{"compound": "LaBi3", "space_group": "Cmcm, No. 63", "method": "r2SCAN+rVV10", "real relative permittivity (n² − k²) at 633 nm": -11, "dielectric loss factor ε″ at 633 nm wavelength": 15}
{"compound": "KGeTaS5", "space_group": "P-1, No. 2", "method": "r2SCAN", "Pugh's ductility index (B/G)": 1.72, "longitudinal acoustic velocity [km/s]": 3.05, "v_t [km/s]": 1.74, "average sound speed v_avg [km/s]": 1.94, "T_Debye [K]": 196, "glass limit of κ_lat [W/m·K]": 0.42}